Formula & Theory & Remark & Result \\
\hline
Pm-3m SmRh(110) on P21/c As2S3(010) & r²SCAN+rVV10 with HSE06 band edges & this method failed a lab check: a barrier's change between two metals on one substrate; 4f levels left out & n-type SBH 1.27 eV; p-type SBH 1.43 eV \\
LaAsTe(101) [Pnma]/NaBr(100) [Fm$\bar{3}$m] junction & r²SCAN+rVV10 & - & ideal work of separation (W$_{sep}$) 0.368 J m-2; shortest interatomic distance across the interface 3.10 Å; interfacial dipole shift 0.455 eV \\